First-principles data

Task: estimate the PET-OMat-S+D3(BJ) (machine-learned potential) result for joséite-B (Bi4Te2S).
Answer: bulk elastic modulus 51 GPa

Task: estimate the PBEsol result for orthorhombic AgPtLa2Mg4 in Amm2.
Answer: bulk elastic modulus 57 GPa

Task: estimate the PBEsol result for Re5Fe in Cmmm.
Answer: bulk elastic modulus 364 GPa

Task: estimate the vdW-DF2 result for monoclinic Sn2Be2P3As in C2.
Answer: bulk elastic modulus 61 GPa

Task: estimate the PET-OMAD-S (machine-learned potential) result for tetragonal V3O in I-42m.
Answer: bulk elastic modulus 162 GPa

Q: What does MACE-MPA-0 (machine-learned potential) give for orthorhombic In3B2PAs4 in Imm2?
A: The bulk elastic modulus is 67 GPa.

Q: What does r2SCAN give for tetragonal PdRu3Hf8 in P4/mmm?
A: The bulk elastic modulus is 153 GPa.

Task: estimate the SevenNet-0 (machine-learned potential) result for rhombohedral CeNF in R-3m.
Answer: bulk elastic modulus 121 GPa